Calculations on GeSi4C2 in R3m (+0.5% biaxial strain in the (0001) plane) with r²SCAN yield an average volume per atom of 14.5 A^3/atom.

With HSE, we obtain for cubic KCdF3 in Pm-3m a me* of 0.47 mₑ.

With HSE, we obtain for Ca3HfSnO7 in I4mm a theoretical band gap of 4.73 eV.

Calculations on distrontium diborate in Immm with GGA-PBEsol yield an E_form of -2.81 eV per atom.

Calculations on Co2NiPt2 in R3m (on the lattice of Co2NiAl2) with HSE12 yield a near-Fermi-level density of states (DOS, window half-width ≈ 0.2 eV) of 0.351 states/eV per atom, a spin polarization ratio near the Fermi energy of -37.53 % and a max. atomic spin moment ms of 2.384 μB.

Calculations on NiCu2Sn4 in R-3m (-3% biaxial strain in the (0001) plane) with r²SCAN yield an average volume per atom of 18.9 A^3/atom.

With GGA-PBEsol, we obtain for BaTaP2 in R-3m an average volume per atom of 21.5 A^3/atom.

Calculations on Cu2Al3 in P-3m1 (+1.6% biaxial strain in the (10-10) plane) with r²SCAN yield a near-Fermi-level density of states (DOS, window half-width ≈ 0.2 eV) of 0.232 states/eV per atom, an E_strain of 4.999 meV atom⁻¹ and an average in-plane stress (tensile positive) of 3.466 GPa.

Calculations on SnGe3Si6 in Imm2 with HSE yield a theoretical band gap of 0.71 eV.

With WC, we obtain for TiNiZn5 in P4/mmm (+0.8% biaxial strain in the (001) plane) a near-Fermi-level density of states (DOS, window half-width ≈ 0.2 eV) of 0.451 states/eV per atom.

Calculations on C2H2N2O in Pnma (at 2 GPa) with PBEsol+D4 yield an average volume per atom of 9.5 A^3/atom.

Calculations on Sc4RuCo3 in P4/mmm with SevenNet-l3i5 (machine-learned potential) yield a K0 of 128 GPa.